{"compound": "Ni substituting for Sc at the Σ5 (210)[001] symmetric tilt grain boundary in L12 Al3Sc", "system": "0.89 solute atoms per nm²", "method": "DFT (r2SCAN)", "remark": "not checked against measurements", "energy of segregation from the same kind of site in bulk Al₃Sc to the most stable site (negative if bound) [eV]": -1.21}